am-Al2O3 with a surface F concentration of 7.2 at./nm², Al atom (in C2H6Al; bonded to 2 C, and to 2 F of the surface) of reacted AlMe3 (split into C2H6Al (on F) and CH3 (on Al)), at a coverage of 0.90/nm²
functional: PBEsol ΔSCF on r²SCAN+rVV10 geometries
remark: its lab check passed, but had no case like this; one small patch, and a learned potential made the glass; the surface is metastable, as it has a lower form; other products may be lower
ΔE_B(Al 2p3/2) relative to the substrate line: -0.25 eV

ordered Hf0.5Zr0.5O2 (space group Pc, monoclinic), C replacing O, polar orthorhombic phase, Hf and Zr in alternate (001) planes, charge +1, spin 1/2, on the O site with 2 Hf and 2 Zr at a mean 2.19 Å, about C1 symmetry, nucleus: O with 2 Zr at 2.04 to 2.27 Å and 1 Hf at 2.08 Å, 2.57 Å from the atom with the most spin
functional: HSE06 hybrid DFT
remark: this charge is never the stable one
principal component of A(¹⁷O) with the smallest absolute value: -13.1 MHz
principal component of A(¹⁷O) with the second-largest magnitude: -13.4 MHz
largest-magnitude principal value of the ¹⁷O hyperfine tensor: -31.7 MHz
core-polarization contribution to the ¹⁷O isotropic hyperfine coupling constant: 4.59 MHz